{"compound": "rhombohedral calcium hafnium niobium nitride (Ca₄HfNb₃N₈)", "space_group": "R3̄m", "system": "neutral vacant calcium site (Va_{Ca}) (site 1 of 2), calculated in a cell of 32 atoms", "method": "PBEsol", "electronic density of states near the Fermi level (within about 0.4 eV) [states/eV per atom]": 0.243}
{"compound": "FeSi2", "space_group": "Cmce", "system": "Pd substituting for Si (site 2 of 2), 1 in 16", "method": "r2SCAN", "lattice parameter a [Å]": 9.942, "unit cell dimension b [Å]": 7.734, "c-axis length [Å]": 7.800, "avg. dopant–NN distance (9 neighbors) [Å]": 2.512, "relative change in volume per atom [%]": 2.272}
{"compound": "vacancy-ordered double perovskite Rb2ZrCl6", "space_group": "Fm-3m", "system": "(111) surface, 17.5 Å film", "method": "r²SCAN+rVV10", "IP [eV]": 7.19}
{"compound": "tetragonal strontium palladium copper germanide (SrPdCuGe₂)", "space_group": "I4̄m2", "system": "(100) face, 8.6-Å-thick slab", "method": "BEEF-vdW", "electron work function [eV]": 4.06}
{"compound": "intermetallic LaAg₂Zn₂", "system": "(100) slab, ~8 Å thick, indexed on the ordered crystal's axes, outermost Ag replaced by Hg", "method": "HSE06", "calculated band gap [eV]": 0.00}
{"compound": "monoclinic intermetallic Au₂Ag₂Ga", "space_group": "C2/c", "method": "optB88-vdW", "electronic density of states near the Fermi level (within about 0.4 eV) [states/eV per atom]": 0.301}
{"compound": "monoclinic TiTa₂Ge₃Si₃(001) surface", "space_group": "C2", "system": "13.3-Å-thick slab", "method": "r2SCAN", "electronic density of states near the Fermi level (within about 0.2 eV) [states/eV per atom]": 0.562}
{"compound": "monoclinic ruthenium bismuth antimonide (RuBiSb)", "space_group": "P2₁/c", "system": "(010) face, 10.2-Å-thick slab", "method": "r2SCAN", "surface energy per unit area [J/m²]": 1.04}
{"compound": "rhombohedral hafnium niobium chromium carbide (Hf₂NbCr₂C₅)", "space_group": "R3m", "method": "PBEsol", "electronic density of states near the Fermi level (within about 0.4 eV) [states/eV per atom]": 0.440, "spin polarization around the Fermi energy [%]": 25.59, "highest spin moment of any atom [μ_B]": 1.228}
{"compound": "monoclinic Cs₂NH₅(010) surface", "space_group": "Cm", "system": "6.6-Å-thick slab", "method": "sX-LDA", "EA [eV]": 0.93}
{"compound": "HfZrS2Se2", "system": "Bi substituting for Zr in a sheet, 16.7% Bi", "method": "PBEsol", "electron work function [eV]": 6.13}
{"compound": "monoclinic intermetallic Nb₂TaMo₃W₃", "space_group": "Cm", "method": "r2SCAN", "mean atomic volume [A^3/atom]": 16.4}
{"compound": "hexagonal intermetallic MgNi₂Cu₃", "space_group": "P6/mmm", "system": "zinc at the magnesium position (Zn_{Mg}), 1 in every 6 substituted", "method": "PBEsol", "electronic density of states near the Fermi level (within about 0.4 eV) [states/eV per atom]": 0.682}
{"compound": "rhombohedral rubidium potassium bismuth iodide (RbK₂BiI₆)", "space_group": "R3", "system": "cesium at the potassium position (Cs_{K}) (site 1 of 2), 1 in every 8 substituted", "method": "PBEsol", "substitutional energy [eV]": -0.15}
{"compound": "orthorhombic Bi₂O₂S(001) surface", "space_group": "Pnnm", "system": "7.6-Å-thick slab", "method": "vdW-DF3-opt1", "remark": "doubtful: it includes the strain energy of another functional's geometry", "surface energy per unit area [J/m²]": 0.73}
{"compound": "monoclinic Al₄Si₄TeSe₃", "space_group": "Pm", "method": "LDA", "hole effective mass (harmonic mean over directions) [mₑ]": 0.359}
{"compound": "La3Cu2", "space_group": "I4/mmm", "method": "TASK", "electronic density of states near the Fermi level (within about 0.2 eV) [states/eV per atom]": 0.901}
{"compound": "rhombohedral Al₂PSb(112̄0) surface", "space_group": "R3m", "system": "4.1-Å-thick slab", "method": "HSE06", "surface energy per unit area [J/m²]": 0.52}
{"compound": "tetragonal intermetallic TiAu₂", "space_group": "I4/mmm", "system": "platinum at the titanium position (Pt_{Ti}), 1 in every 9 substituted", "method": "LDA", "electronic density of states near the Fermi level (within about 0.4 eV) [states/eV per atom]": 0.784, "spin polarization around the Fermi energy [%]": 1.84, "total magnetic moment per cell [μ_B]": 0.395, "highest spin moment of any atom [μ_B]": 0.064}
{"compound": "tetragonal Y₂Sc₂CSb₂(100) surface", "space_group": "I4/mmm", "system": "8.9-Å-thick slab", "method": "PBEsol", "electron work function [eV]": 3.40}
{"compound": "trigonal intermetallic Ta₂Ru", "space_group": "P3̄m1", "system": "niobium at the tantalum position (Nb_{Ta}) (next to 5 Ru and 3 Ta), 1 in every 24 substituted", "method": "HISS", "electronic density of states near the Fermi level (within about 0.4 eV) [states/eV per atom]": 0.251}
{"compound": "monoclinic AlGa₅P₄As₂", "space_group": "Cm", "method": "PBEsol", "mean atomic volume [A^3/atom]": 21.0}
{"compound": "monoclinic SnGe₃Si", "space_group": "Cm", "system": "arsenic at the germanium position (As_{Ge}) (site 4 of 6), 1 in every 18 substituted", "method": "PBEsol", "substitutional energy [eV]": 0.49}
{"compound": "BiInO3", "space_group": "R3c", "system": "Tl substituting for In, 1 in 8", "method": "HSE06", "calculated maximum gap around the Fermi energy [eV]": 3.847, "calculated HOMO-LUMO gap [eV]": 3.847}
{"compound": "orthorhombic tantalum niobium nitride (Ta₅Nb₃N₈)", "space_group": "Amm2", "method": "PBEsol", "mean atomic volume [A^3/atom]": 10.4}
{"compound": "trigonal intermetallic NiCu₂Zn₃", "space_group": "P3̄m1", "system": "neutral copper on the zinc site (Cu_{Zn}) (next to 7 Cu and 1 Ni), calculated in a cell of 36 atoms", "method": "HSE12s", "electronic density of states near the Fermi level (within about 0.4 eV) [states/eV per atom]": 0.265}
{"compound": "orthorhombic NiSbO₂(001) surface", "space_group": "C222₁", "system": "9.8-Å-thick slab", "method": "PBEsol", "⟨dNN⟩ [Å]": 1.913, "separation of the film's two opposite outermost atomic planes [Å]": 9.243, "separation of the closest pair of atoms [Å]": 1.782}
{"compound": "hexagonal intermetallic Cu₆InSn", "space_group": "P6̄m2", "method": "PBEsol", "frequency of the lowest Γ-point optical mode (negative values denote imaginary frequencies) [cm^-1]": 83.63}
{"compound": "Ta6Nb2CN3", "space_group": "P2/m", "system": "neutral N vacancy (site 1 of 3), 24-atom cell", "method": "r²SCAN+D3(BJ)-ATM", "electronic density of states near the Fermi level (within about 0.4 eV) [states/eV per atom]": 0.489}
{"compound": "rhombohedral intermetallic Ag₆Cu(112̄0) surface", "space_group": "R3̄m", "system": "7.1-Å-thick slab", "method": "r2SCAN", "surface energy per unit area [J/m²]": 1.09}
{"compound": "wolframite-type ScTaO₄", "system": "germanium at the oxygen position (Ge_{O}) (next to 2 Sc and 1 Ta), 1 in every 16 substituted", "method": "HSE06", "calculated maximum gap around the Fermi energy [eV]": 2.039, "calculated HOMO-LUMO gap [eV]": 1.293}
{"compound": "orthorhombic PtSi", "space_group": "Pnma", "system": "rhodium at the platinum position (Rh_{Pt}), 25% Rh doping", "method": "vdW-DF3-opt1", "electronic density of states near the Fermi level (within about 0.4 eV) [states/eV per atom]": 0.234}